Calculated properties

r²SCAN+rVV10 run on B4W (R-3m) finished: computed band gap Eg = 0.00 eV
r2SCAN run on β-Mg24Y5 finished: V/N = 24.5 Å^3/atom
r²SCAN+rVV10 run on In6K2NaSc9Se18 (Cmcm) finished: magnetic moment per atom = 0.00 Bohr magnetons per atom
r2SCAN run on GeSiTi (011) surface (Fdd2) finished: γ_surf = 1.74 J m-2
r²SCAN+rVV10 run on GaSe2 (P-1) finished: shear modulus of elasticity = 14 GPa, elastic modulus (E) = 35 GPa
r2SCAN run on Bi7Cs3O9Te3 (P-3) finished: heat of formation = -1.17 eV per atom
r2SCAN run on Mn2Nb3Si3 (Cmcm) finished: magnetic moment per atom = 0.00 Bohr magnetons per atom
r²SCAN+rVV10 run on Hg9S11Sr3Te (P1) finished: heat of formation = -0.76 eV per atom
rev-vdW-DF2 run on PdXe35 (P-6m2) finished: ρ = 3.71 g/cm^3, signed distance to the hull of all other phases (positive above) = 103 meV atom⁻¹
r²SCAN+rVV10 run on HN2Re (R3m) finished: ρ = 10.20 g/cm^3, signed distance to the hull of all other phases (positive above) = -70 meV atom⁻¹, crystal binding energy relative to isolated atoms = 5.24 eV per atom
PBEsol run on Nb2PdTa4Te (Cmcm) finished: ρ = 12.57 g/cm^3, signed distance to the hull of all other phases (positive above) = 93 meV atom⁻¹, DOS at the Fermi level = 0.83 per eV per atom
r2SCAN run on Au2CuZr6 (P-62m) finished: B0 = 121 GPa